{"compound": "La3Pt4Zn4", "space_group": "C2/m, #12", "system": "Ga substituting for Zn, 1 in 12", "method": "HSE06", "substitution energy [eV]": -0.47}
{"compound": "chalcopyrite zinc silicon diarsenide", "system": "Be substituting for Si, 1 in 8", "method": "r2SCAN", "substitution energy [eV]": 1.09}